GaSn₄I₆Br₃Cl₄ (P3̄), (0001) slab; HSE06, as a correction to r2SCAN+rVV10; HSE06-calculated ionization energy (IE) 8.18 eV
SrTh(BO₃)₂ (Pmc2₁), (110) slab, against: GaN; HSE06, as a correction to r2SCAN (remark: about 1.0 eV more on a face of like energy); HSE06-calculated ionization energy (IE) 5.90 eV; depth of the HSE06 conduction band minimum below the vacuum level -0.65 eV
Cs₂Rb₂BaSrTh₂O₈ (C2/m), (001) slab; HSE06, as a correction to r2SCAN (remark: about 1.7 eV more on a face of like energy); HSE06-calculated ionization energy (IE) 2.05 eV; depth of the HSE06 conduction band minimum below the vacuum level -1.82 eV
ZnCrO₄ (zinc chromate(VI)) (Cmcm), (011) slab; HSE06, as a correction to r2SCAN+rVV10; HSE06-calculated ionization energy (IE) 8.91 eV; HSE06 electron affinity of the most stable surface 5.56 eV
Hg3(BF4)2F4 (R-3), (0001) surface; HSE06, as a correction to r2SCAN+rVV10 (remark: about 2.1 eV less on a face of like energy); HSE06-calculated ionization energy (IE) 11.84 eV; HSE06 electron affinity of the most stable surface 8.12 eV
Mn(SO4)(SeO3) (P-3), (0001) surface; HSE06, as a correction to r2SCAN+rVV10; HSE06-calculated ionization energy (IE) 10.69 eV; HSE06 electron affinity of the most stable surface 8.12 eV
HgF₂·H₂O (P2₁/c), (100) slab; HSE06, as a correction to r2SCAN+rVV10; HSE06-calculated ionization energy (IE) 9.18 eV; depth of the HSE06 conduction band minimum below the vacuum level 6.22 eV
Ba₃Sr(O₂)₄ (Cmmm), (100) slab; HSE06, as a correction to r2SCAN+rVV10 (remark: from the mean of two faces 0.3 eV apart; the crystal distorts in a learned potential); HSE06-calculated ionization energy (IE) 5.55 eV; depth of the HSE06 conduction band minimum below the vacuum level 1.61 eV
2H-LiNbS2 (P63/mmc), (0001) surface, against: TiO2; HSE06, with the vacuum from r2SCAN+rVV10; HSE06-calculated ionization energy (IE) 1.78 eV; depth of the HSE06 conduction band minimum below the vacuum level 0.63 eV
BaSnF₆ (barium hexafluorostannate) (R3̄), (112̄0) slab, atoms: as cut, against: Si; HSE06, as a correction to r2SCAN+rVV10; HSE06-calculated ionization energy (IE) 11.15 eV; depth of the HSE06 conduction band minimum below the vacuum level 3.31 eV
BiScCrO7 (P-3), (0001) surface; HSE06, as a correction to r2SCAN+rVV10; HSE06-calculated ionization energy (IE) 9.85 eV; HSE06 electron affinity of the most stable surface 7.78 eV
CsSe₃S₃ (P1̄), (112) slab; HSE06, as a correction to r2SCAN+rVV10 (remark: about 0.4 eV less on a face of like energy); HSE06-calculated ionization energy (IE) 5.25 eV; depth of the HSE06 conduction band minimum below the vacuum level 3.24 eV
K₂MgSiTe₂Se₂ (P4̄2₁m), (110) slab; HSE06, as a correction to r2SCAN+rVV10 (remark: about 2.2 eV more on a face of like energy); HSE06-calculated ionization energy (IE) 3.69 eV; HSE06 electron affinity of the most stable surface 1.15 eV
AsP₃S₆ (P1̄), (010) slab, against: water; HSE06, as a correction to r2SCAN+rVV10; HSE06-calculated ionization energy (IE) 6.43 eV; depth of the HSE06 conduction band minimum below the vacuum level 3.50 eV
Nb₂O₃(SO₄)₂ (R32), (0001) slab; HSE06, with the vacuum from r2SCAN+rVV10; HSE06-calculated ionization energy (IE) 10.59 eV; HSE06 electron affinity of the most stable surface 6.83 eV
Ba2ZnGaAsO3 (P4/nmm), (001) surface; HSE06, as a correction to r2SCAN+rVV10; HSE06-calculated ionization energy (IE) 2.03 eV; HSE06 electron affinity of the most stable surface 1.26 eV
YSnF₇ (P2₁), (101̄) slab, against: CdTe; HSE06, as a correction to r2SCAN+rVV10 (remark: the crystal distorts in a learned potential); HSE06-calculated ionization energy (IE) 11.71 eV; depth of the HSE06 conduction band minimum below the vacuum level 4.49 eV
Ca2Hg5Cd5O10(OH)2Cl2 (R3m), (0001) surface; HSE06, as a correction to r2SCAN+rVV10; HSE06-calculated ionization energy (IE) 8.68 eV; HSE06 electron affinity of the most stable surface 6.28 eV
NaSrCu₂ScZrSe₆ (P2₁), (101̄) slab, against: TiO2; HSE06, as a correction to r2SCAN (remark: about 1.8 eV less on a face of like energy); HSE06-calculated ionization energy (IE) 4.79 eV; depth of the HSE06 conduction band minimum below the vacuum level 3.56 eV
RbW₂O₄F₅ (C2/m), (110) slab; HSE06, as a correction to r2SCAN+rVV10; HSE06-calculated ionization energy (IE) 8.00 eV; HSE06 electron affinity of the most stable surface 3.58 eV
Cs₃Ta₂As₄O₁₂Cl (P1̄), (001) slab; HSE06, as a correction to r2SCAN; HSE06-calculated ionization energy (IE) 4.91 eV; depth of the HSE06 conduction band minimum below the vacuum level 0.44 eV
GdLuGaAlO₆ (P1̄), (1̄12) slab, against: GaN; HSE06, as a correction to r2SCAN (remark: about 0.3 eV less on a face of like energy); HSE06-calculated ionization energy (IE) 7.97 eV; depth of the HSE06 conduction band minimum below the vacuum level 1.26 eV
KMgAs (P4/nmm), (100) slab; HSE06, as a correction to r2SCAN+rVV10 (remark: about 0.4 eV less on a face of like energy); HSE06-calculated ionization energy (IE) 3.95 eV; depth of the HSE06 conduction band minimum below the vacuum level 1.66 eV